Simulation summary

With r2SCAN, for its lowest face, we obtain for BaMnTeO6 in No. 149 a surface energy of 0.93 J m⁻² and a surface IP of 3.68 eV. With DFT-r2SCAN, we obtain for NdGaTe2 in No. 11 (remark: 4f moments left out) a net magnetization of 0.00 μB per atom. Calculations on HoZrN2 in R-3m with DFT-r2SCAN (remark: 4f levels left out) yield a calculated Eg of 0.00 eV. With DFT-r2SCAN, we obtain for Ta3C2 in No. 166 an average volume per atom of 12.7 Å3/atom. With DFT-HSE06, we obtain for Y2O2Te in No. 139 a formation enthalpy of -3.14 eV atom⁻¹. With DFT-r2SCAN, we obtain for Pt2Ag in No. 62 an average volume per atom of 15.8 Å3/atom. Calculations on ordered Ta0.2Nb0.8C in No. 71 with DFT-r2SCAN yield an energy of fluorine adsorption with the regularized-restored SCAN (r²SCAN) functional of -1.616 eV. With DFT-HSE06, we obtain for BeGeSb2 in No. 122 a calculated minimum direct band gap of 0.93 eV. With DFT-r2SCAN, we obtain for YRh2Ge2 in No. 139 a formation enthalpy of -0.96 eV atom⁻¹. Calculations on Gd6WO12 in R-3 with DFT-HSE06 yield a calculated minimum direct band gap of 4.42 eV. With DFT-HSE06, we obtain for yttrium iron garnet (Y3Fe5O12) a calculated Eg of 3.21 eV. In the lab, Y3Fe5O12 (Ia-3d) shows a band gap of 2.8 eV. Calculations on a neutral vacancy on the Te sublattice (VTe) in TlBiTe2 in No. 166 (Te-rich) with r2SCAN+rVV10 yield an E_form of 1.90 eV.